{"formula": "CaMg2ZnBi2N6", "sg": "P1, #1", "xc": "r²SCAN+D3(BJ)-ATM", "ΔE_mix vs. P1 CaMg3Bi2N6 and P1 CaZn3Bi2N6 [meV/atom]": 4.554}